DFT results

## c-boron nitride, oxygen–carbon complex (ON–CB), charge +1, spin 1/2, about C3v symmetry, nucleus: B with 4 N at 1.55 to 1.60 Å, 2.57 Å from the atom with the most spin, mean of 6 alike
HSE results
¹¹B quadrupolar coupling constant C<sub>Q</sub>: 0.59 MHz
asymmetry of the EFG tensor: 0.25
spin-up minus spin-down electron count in the atom's Voronoi cell: 0.008 electrons
integrated s spin density inside the atomic PAW sphere: 0.001 electrons
spin-up minus spin-down p occupation in the atom's PAW sphere: 0.005 electrons